RPBE run on Co (P6₃/mmc, no. 194), Bi substituting for Co at the basal ⟨a⟩ edge dislocation, dislocation with 1/3⟨11-20⟩ Burgers vector on the (0001) slip plane, line parallel to ⟨1-100⟩, supercell length 8.7 Å per defect along the line finished: distance from Bi to its nearest atom (at the core) = 2.59 Å, Löwdin charge of Bi (at the core) = -0.41 e, Hirshfeld moment of Bi (at the core) = 0.07 μB, distance of its best site from the core's centre = 2.2 Å, excess Voronoi volume of its best site in the clean core = 5.4 %